With r2SCAN meta-GGA, we obtain for the (01-1) surface of BaS2O7 [P-1] (ending in O over S and 2 O) a shift of the outer O atoms toward the vacuum, relative to the slab midplane of -0.01 Å.

Calculations on the (100) surface of NiTi4S8 [C2/m] (ending in half a plane of S over half a plane of Ti, half a plane of Ti, half a plane of S and S) with r2SCAN meta-GGA yield a direction-averaged surface stress (tensile positive) of 0.8 N/m.

With r2SCAN meta-GGA, we obtain for the (101) surface of ThCr2Si2-type SrCo2P2 [I4/mmm] (ending in half a plane of Sr over Co) a WF of 2.60 eV.

Calculations on a (001)-oriented triclinic AgF₆Ti surface [P1̄] (a half-occupied layer of Ag termination above 2 F) with r2SCAN meta-GGA yield a sphere-integrated magnetic moment of the topmost silver atoms of 0.56 μB.

Calculations on an indium-on-cadmium substitution (In_Cd) in orthorhombic CdClS₂Sb [Pnma] (in the growth that favours it most) with r2SCAN with HSE06 band edges yield a charge-state +1 formation energy (E_F at the VB maximum) of -1.33 eV and a charge-state -1 formation energy (E_F at the VB maximum) of 3.08 eV.

Calculations on a (100)-oriented monoclinic AuGeP surface [C2] (P termination above Ge, from the bulk band edges) with r2SCAN meta-GGA yield an electron affinity of 4.67 eV.

With r2SCAN with HSE06 band edges, we obtain for a carbon-on-oxygen substitution (C_O) in rhombohedral silver(I) nitrate [R3c] (in equilibrium with the phases into which the crystal would decompose) a charge-state +1 formation energy (E_F at the VB maximum) of 8.17 eV, a charge-state 0 formation energy (E_F at the VB maximum) of 8.34 eV, a charge-state -1 formation energy (E_F at the VB maximum) of 10.69 eV and a charge-state -2 formation energy (E_F at the VB maximum) of 14.36 eV.

With r2SCAN meta-GGA, we obtain for a (101)-oriented tetragonal Ge₃PdSr surface [I4mm] (Ge termination above Pd and, on the other side, Sr termination above Ge) a surface energy averaged over both terminations of 0.94 J m⁻² and a mean direction-averaged surface stress (tensile positive) of 1.2 N/m.

With HSE06 hybrid DFT, we obtain for the fluorine-titanium pair (F_O–Ti_Hf) in monoclinic hafnia (remark: shallow levels aren't counted) an upper limit of the stable charge-state range of 1 e and a minimum stable defect charge q of -1 e.

Calculations on a (101)-oriented tetragonal Pd₂Si₂Tm surface [I4/mmm] (a half-occupied layer of Tm termination above Pd) with r2SCAN meta-GGA yield a shift of the outer Tm atoms toward the vacuum, relative to the slab midplane of -0.41 Å.

Calculations on the (001) surface of Cu2InAlTe4 [I-42m] (ending in half a plane of Cu over 2 Te, from the bulk band edges) with r2SCAN+rVV10 yield a valence band maximum below the vacuum level of 4.64 eV.

Calculations on C on As's site next to Si on As's site in cubic BAs [F-43m] with HSE06 hybrid DFT yield a pairing energy (positive means attraction) for p-type limit, E_F = E_v of -0.50 eV, a pairing energy (positive means attraction) for E_F = E_v + E_g/2 of -0.50 eV, a pairing energy (positive means attraction) for n-type limit, E_F = E_c of -0.50 eV and a pairing energy (positive means attraction) for neutral defects of -0.50 eV.

Calculations on a (110)-oriented tetragonal Al₂SiTe surface [I4̄2d] (Al termination above SiTe, from the bulk band edges) with HSE06 hybrid DFT yield a valence band maximum below the vacuum level of 5.33 eV.

With r2SCAN meta-GGA, we obtain for rhombohedral Co₈CuHf₃ [R3m] a net spin moment of 0.82 μB/atom.

Calculations on a magnesium-on-copper substitution (Mg_Cu) in trigonal Cu₂InO₄Sc [P3̄m1] with HSE06 hybrid DFT (remark: further charges may be stable) yield a donor level (+/0) above E_v of 2.04 eV and a donor level (+/0) below E_c of 0.07 eV.

With HSE06 hybrid DFT, we obtain for the (010) surface of Ca2SbF [Cmce] (ending in F over Ca, from the bulk band edges) a valence band maximum below the vacuum level of 3.14 eV.

With HSE06 hybrid DFT, we obtain for O on F's site next to interstitial F in CaF2 [Fm-3m] (remark: O_F–F_i(-2) is lower with its parts further apart) a pairing energy (positive means attraction) for n-type limit, E_F = E_c of -0.43 eV.

With r2SCAN meta-GGA, we obtain for the (111) surface of Co2TiGe [Fm-3m] (ending in half a plane of Ti over Co) a shift of the outer Ti atoms toward the vacuum, relative to the slab midplane of -0.16 Å.

Calculations on a chlorine-on-oxygen substitution (Cl_O) in triclinic ordered Hf₀.₇₅Zr₀.₂₅O₂ [P1] (site 1a at 0.34 0.64 0.6, in the growth that favours it most) with r2SCAN with HSE06 band edges yield an E_form (E_F at midgap) of 1.12 eV.

With r2SCAN+rVV10 with HSE06 band edges, we obtain for the silicon vacancy (V_Si) in tetragonal As₄Mg₂SiSn [I4̄] a number of unpaired electrons (q = +2) of 0.00, a number of unpaired electrons (q = +1) of 1, a number of unpaired electrons (q = 0) of 0.00 and a number of unpaired electrons (q = -2) of 0.00.

Calculations on interstitial barium (Baᵢ) in tetragonal Ba₃Hf₂O₇ [I4/mmm] with HSE06 hybrid DFT (remark: further charges may be stable) yield a double donor level (2+/+) above E_v of 4.61 eV, a double donor level (2+/+) below E_c of 0.58 eV, a donor level (+/0) above E_v of 4.75 eV and a donor level (+/0) below E_c of 0.44 eV.

Calculations on a substitutional Ni impurity at the Dy site in tetragonal DyPS4 [I4_1/acd] (site at 0 0.25 0.38, multiplicity 8, Wyckoff letter a) with r2SCAN with HSE06 band edges yield a non-4f unpaired-electron count for net charge +2 of 1, a non-4f unpaired-electron count for net charge 0 of 1, a non-4f unpaired-electron count for net charge -1 of 2 and a non-4f unpaired-electron count for net charge -2 of 1.

With r2SCAN meta-GGA, we obtain for the (100) surface of NiPt5 [P4/mmm] (ending in half a plane of Pt over NiPt2) a surface energy σ of 2.00 J m⁻².

With r2SCAN with HSE06 band edges, we obtain for Ba vacancy in BaAg2MgV2O8 [P-3] (remark: further charges may be stable) a number of unpaired electrons (q = -1) of 1 and a number of unpaired electrons (q = -2) of 0.00.

Calculations on a (010)-oriented orthorhombic AsCu₃S₄ surface (CuAsS₂ termination above Cu₂S₂, from the bulk band edges) with r2SCAN meta-GGA yield a valence band maximum below the vacuum level of 5.53 eV.

Calculations on a selenium-on-bromine substitution (Se_Br) in rhombohedral ordered MgBr₀.₅Cl₁.₅ [R3̄m] with r2SCAN+rVV10 with HSE06 band edges (remark: further charges may be stable) yield a transition level (3+/+) above E_v of 0.36 eV, a transition level (3+/+) below E_c of 6.16 eV, a donor level (+/0) above E_v of 1.30 eV, a donor level (+/0) below E_c of 5.22 eV, an acceptor level (0/−) above E_v of 2.63 eV and an acceptor level (0/−) below E_c of 3.89 eV.

With r2SCAN+rVV10, we obtain for rhombohedral InSeTeY [R3m] a minimum yttrium–selenium bond distance d_min of 2.84 Å, a minimum yttrium–tellurium bond distance d_min of 3.12 Å and a minimum indium–tellurium bond distance d_min of 3.25 Å.

With HSE06 hybrid DFT, we obtain for a random alloy of B0.967In0.033P [P63mc] an energy gap E_g (VBM → CB at M) of 1.85 eV.

Calculations on a tellurium-on-vanadium antisite (Te_V) in monoclinic O₉Te₂V₂ [P2₁/c] (site 4e at -0.0 0.25 0.04) with r2SCAN with HSE06 band edges yield an acceptor level (0/−) above E_v of 2.51 eV and an acceptor level (0/−) below E_c of 0.73 eV.

With HSE06 hybrid DFT, we obtain for a germanium-on-arsenic substitution (Ge_As) in leiteite zinc metaarsenite (site 4e at 0.01 0.73 0.09) (remark: further charges may be stable) a transition level (+/−) above E_v of 2.19 eV and a transition level (+/−) below E_c of 2.65 eV.

With r2SCAN with HSE06 band edges, we obtain for an aluminum-on-titanium substitution (Al_Ti) in monoclinic O₂₀Sn₉Ti [C2/m] (remark: further charges may be stable) an E_ZPL (electron capture, initial charge 0) of 2.35 eV, a Franck–Condon shift for electron capture at charge 0 of 1.05 eV, a mean phonon energy E_ph for capture of an electron by the 0 charge state of 59 meV, a Huang–Rhys factor S (lower bound, electron capture, q = 0) of 17.8, a classical barrier for electron capture by multiphonon emission at a center of charge 0 of 0.39 eV and a vertical emission energy for radiative electron capture by the 0 state of 1.29 eV.

With r2SCAN with HSE06 band edges, we obtain for Ge on Sn's site in Cd2SnGeP4 [I-4] (in the growth that favours it most) an E_form (E_F at midgap) of 0.06 eV.